r2SCAN+rVV10 shifted to the HSE06 gap run on LiNpSnCl6 [P-31c] finished: refractive index at 589 nm (E ⊥ c) = 1.94, n (E ∥ c, λ = 589 nm) = 1.92
r2SCAN+rVV10 with HSE06 band edges run on monoclinic Bi2O2Se [C2/c], Gd_Bi, in the growth that favours it most finished: E_f(q = 0, E_F = E_VBM) = 0.65 eV
r2SCAN meta-GGA run on Cu2ZnZrS4 [I-42m] finished: effective mass of the hole polaron = 4.1 m₀
r2SCAN with HSE06 band edges run on Ca2Ti3O8 [C2/m], interstitial O (remark: further charges may be stable) finished: triple donor level (2+/3+) above E_v = 0.88 eV
r2SCAN+rVV10 run on monoclinic NaIrH2Cl8 [C2/m], 193Ir Mössbauer spectrum finished: electric quadrupole splitting at the iridium nucleus = 4.40 mm/s, electric field gradient V_zz at Ir = 28.5 ×10²¹ V/m², Ir-site field-gradient asymmetry parameter = 0.05
r2SCAN meta-GGA run on Sc2Mg3Zn2 [Cmmm] finished: AFM ordering temperature (T_N) = 121 K, T_MFA = 178 K, Curie–Weiss temperature = 167 K, bandwidth of spin-wave excitations = 284 meV
r2SCAN with HSE06 band edges run on SrTiO3 [P4mm], Ti on Sr's site, in the growth that favours it most (remark: further charges may be stable; By its imaginary polar vibration the perfect crystal would distort at 0 K, and these numbers are for the undistorted form) finished: formation energy for E_F in the middle of the band gap = -1.24 eV
r2SCAN+rVV10 shifted to the HSE06 gap run on KOsOCl4 [C2/m] finished: direct absorption coefficient at 589 nm = 0.24 per μm
r2SCAN+rVV10 run on orthorhombic La6GeP4 [Cmcm] finished: energy above the hull (EAH) = 3 meV/atom, density of states at the Fermi energy = 0.31 per eV per atom, Sommerfeld parameter γ from the bare DOS at E_F = 8.0 mJ/(mol K²)
r2SCAN+rVV10 run on trigonal SiO2(10-10) on orthorhombic SrSi6N8(010) finished: interface separation energy = 1.96 J/m², interface dipole = 0.57 eV
r2SCAN + spin-orbit coupling run on triclinic PtSi3P2 [P1] (remark: The undoped crystal's own electrons and holes change the coefficient by 10 μV/K or more up to 10¹⁹ per cm³ at 900 K, and the second set's often at heavier doping and lower temperature too. Those values hang on the gap, and on giving electrons and holes the same relaxation time. r2SCAN usually makes a gap too narrow. HSE06 gives these bands a gap of 1.00 eV) finished: intrinsic carrier density at 300 K = 1.3e+13 cm^-3
r2SCAN+U run on NiAu2GaO6 [C2/c] finished: magnitude of C_Q(Au) = 151 MHz, maximum gold nuclear quadrupole resonance (NQR) frequency = 82.0 MHz
r2SCAN + spin-orbit coupling run on Ba2Si [Pnma], electrons (remark: The undoped crystal's own electrons and holes change the coefficient by 10 μV/K or more up to 10¹⁸ per cm³ at 300 K, up to 10¹⁹ at 600 K and up to 10²⁰ at 900 K, and the second set's often at heavier doping and lower temperature too. Those values hang on the gap, and on giving electrons and holes the same relaxation time. r2SCAN usually makes a gap too narrow. HSE06 gives these bands a gap of 0.32 eV) finished: thermopower at 900 K for a doping level of 1e+18 cm⁻³ = -36 μV K⁻¹
HSE06 + spin-orbit coupling run on 6H-CdI2 [P-3m1], holes finished: thermopower at 900 K for a doping level of 1e+18 cm⁻³ = 766 μV K⁻¹, thermopower at 900 K for a doping level of 1e+19 cm⁻³ = 568 μV K⁻¹, thermopower at 900 K for a doping level of 1e+20 cm⁻³ = 372 μV K⁻¹, thermopower at 900 K for a doping level of 1e+21 cm⁻³ = 190 μV K⁻¹
HSE06 hybrid DFT run on tetragonal Zr2Pt2GaBi [I-42d], V_Ga finished: donor level (0/+) above E_v = 0.35 eV, donor level (0/+) below E_c = 0.90 eV, acceptor level (-/0) above E_v = 0.73 eV, acceptor level (-/0) below E_c = 0.52 eV, double acceptor level (2-/-) above E_v = 0.75 eV, double acceptor level (2-/-) below E_c = 0.49 eV
r2SCAN meta-GGA run on hexagonal ZrRhPt [P63/mmc] finished: electric field gradient V_zz at Pt = -13.5 ×10²¹ V/m², Pt-site field-gradient asymmetry parameter = 0.00
r2SCAN+rVV10 run on GeOSe [P21/c], at 300 K finished: median MFP of heat-carrying phonons = 8.6 nm, median phonon lifetime (heat-carrying modes) = 4.5 ps
r2SCAN meta-GGA run on tetragonal RuIr2 [I4/mmm] finished: magnitude of C_Q(Ir) = 38.6 MHz, maximum iridium nuclear quadrupole resonance (NQR) frequency = 19.3 MHz
HSE06 hybrid DFT run on CuPt-ordered InAs0.5P0.5, V_In, site 3a at 0 0 0 (remark: further charges may be stable) finished: transition level (+/3+) above E_v = 0.07 eV, transition level (+/3+) below E_c = 0.76 eV
r2SCAN meta-GGA run on YIrGe [Pnma], 193Ir Mössbauer spectrum finished: electric quadrupole splitting at the iridium nucleus = 2.35 mm/s, electric field gradient V_zz at Ir = 13.6 ×10²¹ V/m², Ir-site field-gradient asymmetry parameter = 0.88
r2SCAN + spin-orbit coupling run on monoclinic Ba2SnSe2S2 [P21/m] finished: undoped electrical conductivity over relaxation time along the best-conducting direction at 900 K = 1.9e-05 ×10¹⁸ per Ω m s, undoped electrical conductivity normalised by relaxation time τ (second principal axis, 900 K) = 1.3e-05 ×10¹⁸ per Ω m s, σ_3/τ (undoped, 900 K) = 3.7e-06 ×10¹⁸ per Ω m s
r2SCAN meta-GGA run on hexagonal Cu3Si [P63/mmc] finished: energy of the lowest plasmon mode = 17.51 eV
r2SCAN shifted to the HSE06 gap run on monoclinic SrZnF5 [C2/c] finished: n at 589 nm = 2.15
r2SCAN with HSE06 band edges run on orthorhombic-I HfO2, Er_Hf, in the growth that favours it most finished: E_f(q = 0, E_F = E_VBM) = 1.80 eV, E_f(q = -1, E_F = E_VBM) = 2.65 eV